hexagonal TaWMoP3 (P-6m2), Ta-site Nb (Nb_Ta) (site 1 of 2), on 1 of 6 sublattice sites
functional: PBEsol
substitutional energy: -0.25 eV

In3Al3N4P2 (P1), Ge substituting for P (next to 4 Al), 1 in 4
functional: HISS
calculated energy of the lowest unoccupied state relative to the highest occupied state: 0.000 eV

monoclinic AgBi2S3F (P2_1/m), S-site As (As_S) (6-fold site), on 1 of 12 sublattice sites
functional: HSE06
calculated widest gap in the density of states around EF: 0.882 eV
calculated energy of the lowest unoccupied state relative to the highest occupied state: 0.000 eV

Ta4NbWP6 (Imm2), neutral P vacancy (next to 1 Nb and 5 Ta), 36-atom cell
functional: r2SCAN+D3(BJ)
density of states N(E) averaged over approximately EF ± 0.4 eV: 0.331 states/eV per atom

tetra-auricupride (AuCu), (101) surface, t_film = 19.9 Å
functional: PBEsol
surface energy: 1.20 J m⁻²

tetragonal magnesium boron nitride (P4/mmm)
functional: r2SCAN
calculated widest gap in the density of states around EF: 0.629 eV
calculated energy of the lowest unoccupied state relative to the highest occupied state: 0.629 eV

RbNaPtAs2 (C2/c), neutral As interstitial, 30-atom cell
functional: HSE06
calculated widest gap in the density of states around EF: 0.372 eV
calculated energy of the lowest unoccupied state relative to the highest occupied state: 0.000 eV

PdGeS2Te (C2/m)
functional: HSE06
hole effective mass (harmonic mean over directions): 0.677 m0

La2CrAl3 (P63/mmc)
functional: r2SCAN
formation energy from the elements: -0.39 eV atom⁻¹

cubic Ba2TiTaO6 (Fm-3m), neutral Ta antisite on the Ti site (Ta_Ti), 40-site supercell
functional: PBEsol
remark: doubtful
density of states N(E) averaged over approximately EF ± 0.4 eV: 0.218 states/eV per atom

tetragonal WCo2Ni (I-4m2)
functional: HSE12s
magnetic moment per atom: 0.88 μB/atom

(001)-oriented monoclinic Pt2Pd2Ni5 surface (C2/m), t_film = 11.0 Å
functional: HISS
remark: doubtful: the run may have ended in a false, metastable or unconverged electronic or spin state
density of states N(E) averaged over approximately EF ± 0.2 eV: 0.256 states/eV per atom
spin polarization P close to the Fermi level: -8.78 %
largest local magnetic moment (spin contribution): 1.516 μB

orthorhombic cadmium diarsenide (Pna2_1)
functional: HSE06
formation energy from the elements: -0.16 eV atom⁻¹
lab value: CdAs2 (tetragonal, I4122): formation enthalpy -17.5 kJ/mol (298 K)

rhombohedral NaBiZr2O6 (R3), O-site S (S_O) (4-fold site), on 1 of 18 sublattice sites
functional: HSE06
calculated widest gap in the density of states around EF: 4.303 eV
calculated energy of the lowest unoccupied state relative to the highest occupied state: 4.303 eV

(11-20)-oriented trigonal Co2Ni7 surface (P-31m), t_film = 8.5 Å
functional: LDA
magnetic moment per atom: 0.88 μB/atom

(10-11)-oriented rhombohedral AgSnBi surface (R-3m), t_film = 11.5 Å
functional: PBEsol+D3(BJ)
E_vac − EF: 4.36 eV